Computed values

Formula; Symmetry; Case; Theory; Remark; Result
ordered Zr2Se0.75S0.25; Imm2; -; DFT (r2SCAN); -; formation energy -1.1 eV/atom
Nb2RhAl3; P63/mmc; -; r²SCAN+D3(BJ)-ATM; -; density of states within about 0.4 eV of the Fermi level 0.559 states/eV per atom
In6AlAs6Sb; R3m; neutral hydrogen interstitial defect (H_i), 42-atom cell; hybrid DFT (HSE06); -; "calculated widest gap near the Fermi level 0.258 eV; calculated gap between filled and empty levels 0.000 eV"
Fe5Si; P-3m1; substitutional aluminum impurity at the silicon site (Al_Si), 1 in 6; PBEsol+DMFT; -; "largest lasting moment of a d shell in the paramagnet 2.211 μB; largest instantaneous moment of a d shell 2.537 μB"
ZnSnBi2; I-42d; -; hybrid DFT (HSE06); -; calculated band gap 0.0 eV
Hf3Te; P1; neutral vacancy on the tellurium sublattice (V_Te), 32-atom cell, Hf-rich; DFT (r2SCAN); -; formation energy 1.6 eV
SrTeO4 (strontium tellurate); I41/a; neutral vacancy on the oxygen sublattice (V_O), 24-atom cell, from the pure elements; hybrid DFT (HSE06); doubtful: it includes the strain energy of another functional's geometry; formation energy 1.2 eV
Ba2SrTaO6; C2/m; (010) surface, 9.1 Å film; DFT (PBEsol); -; work function 5.5 eV
MgLa2YO; P4/mmm; neutral vacancy on the magnesium sublattice (V_Mg), 40-atom cell, from the pure elements; DFT (PBEsol); -; formation energy 1.9 eV
V4AlS8; F-43m; -; BLYP; -; density of states within about 0.4 eV of the Fermi level 0.683 states/eV per atom
MAX-phase Ti2GaC; -; -; DFT (r2SCAN); -; density of states within about 0.4 eV of the Fermi level 0.356 states/eV per atom
(010)-oriented Mg5CdS6 surface; C2/m; 5.5 Å film; HSE12; -; electron affinity 3.6 eV
CsNa2Bi; Fm-3m; (110) surface, 5.7 Å film; DFT (r2SCAN); doubtful: the cells may differ in a second way, such as a distortion that only some of them made, so their differences needn't come from the stated change; surface energy 0.1 J/m2
HfSnO4; I-4m2; neutral vacancy on the hafnium sublattice (V_Hf), 30-atom cell, from the pure elements; MACE-MPA-0+D3(BJ) (machine-learned potential); -; formation energy 17.3 eV
Zr4PdAg; P4/mmm; neutral vacancy on the zirconium sublattice (V_Zr) (12-fold site), 24-atom cell, from the pure elements; DFT (r2SCAN); -; formation energy 3.0 eV
(100)-oriented BaLaSi2 surface; Cmcm; 4.6 Å film; DFT (r2SCAN); -; "mean distance to the nearest neighbour 2.792 Å; distance between the film's outermost nuclei 4.123 Å; shortest distance between two atoms 2.435 Å"
Au3NbTe4; P-43m; Cd substituting for Au, 1 in 12; hybrid DFT (HSE06); -; "calculated widest gap near the Fermi level 0.563 eV; calculated gap between filled and empty levels 0.353 eV; net spin moment of the cell 1 μB; largest spin moment on one atom 0.449 μB"
(100)-oriented Hf2TiN3 surface; P21/m; 16.2 Å film; PET-OMAD-S (machine-learned potential); -; surface energy 2.8 J/m2
Co3Rh5Zn4B4; P1; -; hybrid DFT (HSE06); -; calculated band gap 0.0 eV
ordered Cd0.8Zn0.2Te; I-4; neutral antisite zinc on the cadmium sublattice (Zn_Cd), 30-atom cell, from the pure elements; DFT (r2SCAN); -; formation energy 0.1 eV
ZrW2MoS8; Cm; neutral Li interstitial, 24-atom cell; GFN1-xTB (tight binding); doubtful: the cells may differ in a second way, such as a distortion that only some of them made, so their differences needn't come from the stated change; density of states within about 0.4 eV of the Fermi level 0.251 states/eV per atom
hexagonal gallium mononitride; -; substitutional nickel impurity at the gallium site (Ni_Ga), 1 in 18; DFT (r2SCAN); -; "lattice constant a 3.181 Å; lattice constant c 5.181 Å; mean distance from the doped site to its 4 nearest neighbours 1.944 Å; change in volume per atom -0.160 %"
(10-10)-oriented Sc3GaO surface; P63/mmc; 21.0 Å film; DFT (PBEsol); -; density of states within about 0.2 eV of the Fermi level 1.023 states/eV per atom
(110)-oriented V5Mo3 surface; P4/mmm; 4.3 Å film; hybrid DFT (HSE06); -; work function 4.6 eV
(11-20)-oriented ordered YTe0.5Se0.5 surface; P63/mmc; 4.1 Å film; DFT (r2SCAN); doubtful: it includes the strain energy of another functional's geometry; surface energy 0.7 J/m2
(11-20)-oriented VB3 surface; R-3m; 4.4 Å film; DFT (r2SCAN); -; density of states within about 0.2 eV of the Fermi level 0.316 states/eV per atom
Ni2ZrGe2; P4/nmm; -; DFT (PBEsol); -; density of states within about 0.4 eV of the Fermi level 0.536 states/eV per atom
(100)-oriented HfPd2Si2 surface; I4/mmm; 7.8 Å film; DFT-LDA; doubtful: it includes the strain energy of another functional's geometry; surface energy 2.1 J/m2
TaMoS3Se; R3m; Te substituting for Se, 1 in 4; rVV10; -; substitution energy 0.7 eV
LaScNi4; P6/mmm; -; DFT (r2SCAN); -; "density of states within about 0.4 eV of the Fermi level 0.734 states/eV per atom; spin polarisation near the Fermi level -14.46 %; largest spin moment on one atom 0.326 μB"
In3Ga2P5; Imm2; -; PET-MAD-S 1.6 (machine-learned potential); without LO-TO splitting; highest zone-center phonon 363 cm-1
Pt2Pd4In; C2/m; (100) surface, 8.6 Å film; DFT (PBEsol); -; surface energy 2.1 J/m2